Computed values

crystal & symmetry & case & method & remark & result \\
\hline
Mo(Te$_{1-x}$O$_{x}$)$_{2}$ (x = 0.0665) & P6$_{3}$/mmc & configurationally random alloy & r2SCAN+rVV10 & The cell didn't keep the structure that is given, since its atoms moved up to 0.9 Å from their sites, so its values are those of a distorted form & mixing energy 44.2 meV/atom; alloy interaction parameter 1.064 eV per shared site; crystallographic density D$_{x}$ 7.41 g/cc; excess volume relative to Vegard's law 2.7 % \\
Zr$_{2}$Ti$_{2}$GeSi(1 0 1) slab & P4mm & top layer a half-occupied layer of Zr, then Ti & DFT (r2SCAN) & - & WF 3.32 eV \\